Simulation summary

According to PET-OMat-S (machine-learned potential), RuCuAl4 (space group C2/m, No. 12) (remark: doubtful: it relaxed to a cell whose proportions differ from the given one's by over 8%) has a lowest zone-center optical phonon frequency (negative if imaginary) of 111.9 cm-1.